Simulation summary

compound & symmetry & functional & c-axis hole mass m$_{h}$,c [m0] & hole effective mass along b [m0] & effective hole mass parallel to a [m0] \\
\hline
Ga$_{2}$CaO$_{4}$ & Pbcm & DFT-r2SCAN & 3.5 & 11 & 11 \\